strontium calcium rhodium arsenide (Sr2CaRh4As3) (P-4m2, No. 115) was studied in r2SCAN meta-GGA, where its average interband dielectric loss factor ε″ over the 800–2500 nm band equals 28.

Ca7Si3N2 (P2/m) was studied in r2SCAN meta-GGA, where its average interband dielectric loss factor ε″ over the 800–2500 nm band equals 5.1.

Within r2SCAN meta-GGA, neodymium zinc germanide (Nd2Zn6Ge3) (P-62m, No. 189) is found to have an average interband dielectric loss factor ε″ over the 800–2500 nm band of 20.

Within r2SCAN meta-GGA, barium indium silicide (Ba3In2Si4) (C2/m, No. 12) is found to have an average interband dielectric loss factor ε″ over the 800–2500 nm band of 14.

calcium gold germanide (Ca3Au2Ge4) (C2/m, No. 12) was studied in r2SCAN meta-GGA, where its average interband dielectric loss factor ε″ over the 800–2500 nm band equals 23.

intermetallic SrPtGa (Pnma, No. 62) was studied in r2SCAN meta-GGA, where its average interband dielectric loss factor ε″ over the 800–2500 nm band equals 30.

Within r2SCAN meta-GGA, intermetallic Yb3Pt2Ga9 (Immm, No. 71) is found to have an average interband dielectric loss factor ε″ over the 800–2500 nm band of 42.

Y6As2Te3S (C2/m, No. 12) was studied in r2SCAN+rVV10, where its average interband dielectric loss factor ε″ over the 800–2500 nm band equals 13.

Within r2SCAN meta-GGA, intermetallic PrNi2Sn2 (I4/mmm, No. 139) is found to have an average interband dielectric loss factor ε″ over the 800–2500 nm band of 17.

SrMgRh2Ge2 (P4mm) was studied in r2SCAN meta-GGA, where its average interband dielectric loss factor ε″ over the 800–2500 nm band equals 20.

intermetallic Sc5Ru4Hg (P4/mmm, No. 123) was studied in r2SCAN meta-GGA, where its average interband dielectric loss factor ε″ over the 800–2500 nm band equals 18.

palladium platinum sulfide (PdPt4S8) (R-3m, No. 166) was studied in r2SCAN meta-GGA, where its average interband dielectric loss factor ε″ over the 800–2500 nm band equals 18.

Within r2SCAN meta-GGA, intermetallic MgHfZn17 (R3m, No. 160) is found to have an average interband dielectric loss factor ε″ over the 800–2500 nm band of 68.

yttrium platinum phosphide (YPtP) (P63/mmc, No. 194) was studied in r2SCAN meta-GGA, where its average interband dielectric loss factor ε″ over the 800–2500 nm band equals 19.

Within r2SCAN meta-GGA, PdPt3Ge4 (Pm) is found to have an average interband dielectric loss factor ε″ over the 800–2500 nm band of 29.

intermetallic MgAu4Zn2In (R-3m, No. 166) was studied in r2SCAN meta-GGA, where its average interband dielectric loss factor ε″ over the 800–2500 nm band equals 35.

intermetallic BaGa2Al2 (P4/nmm, No. 129) was studied in r2SCAN meta-GGA, where its average interband dielectric loss factor ε″ over the 800–2500 nm band equals 24.

yttrium copper gold silicide (Y2CuAu3Si4) (P-4m2, No. 115) was studied in r2SCAN meta-GGA, where its average interband dielectric loss factor ε″ over the 800–2500 nm band equals 20.

Within r2SCAN meta-GGA, yttrium nickel iridium silicide (Y2NiIrSi4) (Amm2, No. 38) is found to have an average interband dielectric loss factor ε″ over the 800–2500 nm band of 30.

Within r2SCAN meta-GGA, intermetallic Y3Ir2 (R-3, No. 148) is found to have an average interband dielectric loss factor ε″ over the 800–2500 nm band of 38.

intermetallic Sc3AuGa5 (P-62m, No. 189) was studied in r2SCAN meta-GGA, where its average interband dielectric loss factor ε″ over the 800–2500 nm band equals 22.

Within r2SCAN meta-GGA, intermetallic CuAg5 (P4/mmm, No. 123) is found to have an average interband dielectric loss factor ε″ over the 800–2500 nm band of 3.3.

Within r2SCAN meta-GGA, Sc5As4P (I4/m, No. 87) is found to have an average interband dielectric loss factor ε″ over the 800–2500 nm band of 7.9.

Within r2SCAN meta-GGA, hafnium zinc nitride (Hf3ZnN) (C2/m, No. 12) is found to have an average interband dielectric loss factor ε″ over the 800–2500 nm band of 31.

Within r2SCAN meta-GGA, Ta4CSe5 (C2/m) is found to have an average interband dielectric loss factor ε″ over the 800–2500 nm band of 11.

lanthanum nickel iridium germanide (LaNiIrGe2) (P4/nmm, No. 129) was studied in r2SCAN meta-GGA, where its average interband dielectric loss factor ε″ over the 800–2500 nm band equals 29.

intermetallic BaZnGa (C2/m, No. 12) was studied in r2SCAN meta-GGA, where its average interband dielectric loss factor ε″ over the 800–2500 nm band equals 25.

Within r2SCAN meta-GGA, intermetallic NbNiRuPt (Pmmm, No. 47) is found to have an average interband dielectric loss factor ε″ over the 800–2500 nm band of 40.

Within r2SCAN meta-GGA, YbTaRu2 (P4/mmm) is found to have an average interband dielectric loss factor ε″ over the 800–2500 nm band of 30.

LaAuAl4Si2 (R-3m) was studied in r2SCAN meta-GGA, where its average interband dielectric loss factor ε″ over the 800–2500 nm band equals 17.

Ga2ZnIr2NiHf3 (Amm2, No. 38) was studied in r2SCAN meta-GGA, where its average interband dielectric loss factor ε″ over the 800–2500 nm band equals 33.

Within r2SCAN meta-GGA, Rh2SiAs (Pmc21) is found to have an average interband dielectric loss factor ε″ over the 800–2500 nm band of 9.1.